Computed values

When the etch step (*O)3SiH + HF(g) → (*O)2SiHF + *OH (HF breaking the Si-O back bond) on (101) surface of α-cristobalite SiO2 with a single-silanol density of 4.9 nm⁻² (A_cell = 1.63 nm²) is calculated with rev-vdW-DF2//r²SCAN+rVV10 (remark: r2SCAN+rVV10 missed its lab check on barriers), the activation energy from the adsorbed state is 1.40 eV, the relative TS energy (separated reactants = 0) is 0.76 eV and the reverse barrier height is 0.64 eV.